{"formula": "wurtzite Al0.67Sc0.33N with 8.33% Ga on the cation sublattice", "case": "film orientation (0001), +1% biaxial strain, Al28Sc16Ga4N48 simulation cell, one quasi-random structure", "xc": "r2SCAN+rVV10", "mean Born effective charge of Al, ⊥ c [e]": 2.65, "average Born effective charge of Al along the c axis [e]": 2.78, "mean Born effective charge of Sc, ⊥ c [e]": 3.00, "average Born effective charge of Sc along the c axis [e]": 3.29, "mean Born effective charge of Ga, ⊥ c [e]": 2.66, "average Born effective charge of Ga along the c axis [e]": 2.88}
{"formula": "wurtzite Al0.75Sc0.25N with 8.33% B on the cation sublattice", "case": "film orientation (0001), +3% biaxial strain, Al32Sc12B4N48 simulation cell, one quasi-random structure", "xc": "r2SCAN+rVV10", "mean Born effective charge of Al, ⊥ c [e]": 2.63, "average Born effective charge of Al along the c axis [e]": 2.82, "mean Born effective charge of B, ⊥ c [e]": 2.15, "average Born effective charge of B along the c axis [e]": 2.61, "mean Born effective charge of Sc, ⊥ c [e]": 3.02, "average Born effective charge of Sc along the c axis [e]": 3.37}
{"formula": "wurtzite Al0.83Sc0.17N with La on 8.33% of the cation sites", "case": "stress-free, one quasi-random Al36Sc8La4N48 cell", "xc": "r2SCAN+rVV10", "mean Born effective charge of Al, ⊥ c [e]": 2.62, "average Born effective charge of Al along the c axis [e]": 2.74, "mean Born effective charge of La, ⊥ c [e]": 3.71, "average Born effective charge of La along the c axis [e]": 3.82, "mean Born effective charge of Sc, ⊥ c [e]": 3.07, "average Born effective charge of Sc along the c axis [e]": 3.33}
{"formula": "wurtzite AlN with 25% Sb on the cation sublattice", "case": "cell and ions relaxed to zero stress, single Al36Sb12N48 SQS cell", "xc": "r2SCAN+rVV10", "mean Born effective charge of Al, ⊥ c [e]": 2.77, "average Born effective charge of Al along the c axis [e]": 2.89, "mean Born effective charge of Sb, ⊥ c [e]": 3.18, "average Born effective charge of Sb along the c axis [e]": 3.37, "mean Born effective charge of N, ⊥ c [e]": -2.87, "average Born effective charge of N along the c axis [e]": -3.01}
{"formula": "wurtzite AlN with 2.08% B on the cation sublattice", "case": "cell and ions relaxed to zero stress, single Al47BN48 SQS cell", "xc": "r2SCAN+rVV10", "mean Born effective charge of Al, ⊥ c [e]": 2.53, "average Born effective charge of Al along the c axis [e]": 2.69, "mean Born effective charge of B, ⊥ c [e]": 2.39, "average Born effective charge of B along the c axis [e]": 2.34, "mean Born effective charge of N, ⊥ c [e]": -2.53, "average Born effective charge of N along the c axis [e]": -2.68}
{"formula": "wurtzite AlN with La on 33.3% of the cation sites", "case": "(0001) film at 0% biaxial strain, one quasi-random Al32La16N48 cell", "xc": "r2SCAN+rVV10", "mean Born effective charge of Al, ⊥ c [e]": 2.64, "average Born effective charge of Al along the c axis [e]": 2.75, "mean Born effective charge of La, ⊥ c [e]": 3.86, "average Born effective charge of La along the c axis [e]": 3.92, "mean Born effective charge of N, ⊥ c [e]": -3.05, "average Born effective charge of N along the c axis [e]": -3.14}
{"formula": "wz-AlN:Mg,Mo with 6.25% Mg and 2.08% Mo as percentages of all cation sites", "case": "cell and ions relaxed to zero stress, single Al44Mg3MoN48 SQS cell", "xc": "r2SCAN+rVV10", "mean Born effective charge of Al, ⊥ c [e]": 2.56, "average Born effective charge of Al along the c axis [e]": 2.71, "mean Born effective charge of Mg, ⊥ c [e]": 1.78, "average Born effective charge of Mg along the c axis [e]": 2.05, "mean Born effective charge of Mo, ⊥ c [e]": 3.34, "average Born effective charge of Mo along the c axis [e]": 4.48}
{"formula": "w-AlN with 6.25% O on the anion sublattice and 2.08% compensating vacancies on the cation sublattice", "case": "(0001) epilayer, biaxial strain ε∥ = -2%, cell contents Al47N45O3", "xc": "r2SCAN+rVV10", "mean Born effective charge of Al, ⊥ c [e]": 2.52, "average Born effective charge of Al along the c axis [e]": 2.66, "mean Born effective charge of N, ⊥ c [e]": -2.50, "average Born effective charge of N along the c axis [e]": -2.61, "mean Born effective charge of O, ⊥ c [e]": -1.97, "average Born effective charge of O along the c axis [e]": -2.52}
{"formula": "Al- and Ta-codoped o-ZrO2 (Pca2₁), Al at 6.25% and Ta at 6.25% of the cation sublattice", "case": "cell and ions relaxed to zero stress, single Zr28Al2Ta2O64 SQS cell", "xc": "r2SCAN+rVV10", "mean BEC of Al [e]": 3.47, "mean BEC of Zr [e]": 5.35, "mean BEC of Ta [e]": 6.24, "mean BEC of O [e]": -2.65}
{"formula": "Al-doped tetragonal (P42/nmc) ZrO2 with Al on 12.5% of cation sites and compensating vacancies on 3.12% of O sites", "case": "cell and ions relaxed to zero stress, single Zr28Al4O62 SQS cell", "xc": "r2SCAN+rVV10", "remark": "the tetragonal cell is distorted, and is tetragonal only on average", "mean BEC of Al [e]": 3.19, "mean BEC of Zr [e]": 5.29, "mean BEC of O [e]": -2.59}
{"formula": "wurtzite AlN with Er on 8.33% of the cation sites", "case": "stress-free, one quasi-random Al44Er4N48 cell", "xc": "r2SCAN+rVV10", "mean Born effective charge of Al, ⊥ c [e]": 2.56, "average Born effective charge of Al along the c axis [e]": 2.71, "mean Born effective charge of Er, ⊥ c [e]": 2.99, "average Born effective charge of Er along the c axis [e]": 3.22, "mean Born effective charge of N, ⊥ c [e]": -2.59, "average Born effective charge of N along the c axis [e]": -2.75}
{"formula": "wurtzite Al0.67Sc0.33N with 16.7% La on the cation sublattice", "case": "cell and ions relaxed to zero stress, single Al24Sc16La8N48 SQS cell", "xc": "r2SCAN+rVV10", "mean Born effective charge of Al, ⊥ c [e]": 2.68, "average Born effective charge of Al along the c axis [e]": 2.70, "mean Born effective charge of Sc, ⊥ c [e]": 3.08, "average Born effective charge of Sc along the c axis [e]": 3.39, "mean Born effective charge of La, ⊥ c [e]": 3.91, "average Born effective charge of La along the c axis [e]": 3.89}
{"formula": "wurtzite AlN with 8.33% Dy on the cation sublattice", "case": "cell and ions relaxed to zero stress, single Al44Dy4N48 SQS cell", "xc": "r2SCAN+rVV10", "mean Born effective charge of Al, ⊥ c [e]": 2.56, "average Born effective charge of Al along the c axis [e]": 2.71, "mean Born effective charge of Dy, ⊥ c [e]": 3.08, "average Born effective charge of Dy along the c axis [e]": 3.28, "mean Born effective charge of N, ⊥ c [e]": -2.60, "average Born effective charge of N along the c axis [e]": -2.76}
{"formula": "wurtzite AlN with 37.5% Sc on the cation sublattice", "case": "cell and ions relaxed to zero stress, single Al30Sc18N48 SQS cell", "xc": "r2SCAN+rVV10", "mean Born effective charge of Al, ⊥ c [e]": 2.65, "average Born effective charge of Al along the c axis [e]": 2.79, "mean Born effective charge of Sc, ⊥ c [e]": 3.00, "average Born effective charge of Sc along the c axis [e]": 3.22, "mean Born effective charge of N, ⊥ c [e]": -2.78, "average Born effective charge of N along the c axis [e]": -2.95}
{"formula": "wz-AlN:B,Y with 16.7% B and 16.7% Y as percentages of all cation sites", "case": "cell and ions relaxed to zero stress, single Al32B8Y8N48 SQS cell", "xc": "r2SCAN+rVV10", "mean Born effective charge of Al, ⊥ c [e]": 2.61, "average Born effective charge of Al along the c axis [e]": 2.74, "mean Born effective charge of B, ⊥ c [e]": 2.15, "average Born effective charge of B along the c axis [e]": 2.56, "mean Born effective charge of Y, ⊥ c [e]": 3.37, "average Born effective charge of Y along the c axis [e]": 3.58}
{"formula": "wz-AlN:Ca,Si with 8.33% Ca and 8.33% Si as percentages of all cation sites", "case": "film orientation (0001), +1% biaxial strain, Al40Ca4Si4N48 simulation cell, one quasi-random structure", "xc": "r2SCAN+rVV10", "mean Born effective charge of Al, ⊥ c [e]": 2.56, "average Born effective charge of Al along the c axis [e]": 2.70, "mean Born effective charge of Ca, ⊥ c [e]": 2.14, "average Born effective charge of Ca along the c axis [e]": 2.22, "mean Born effective charge of Si, ⊥ c [e]": 3.10, "average Born effective charge of Si along the c axis [e]": 3.31}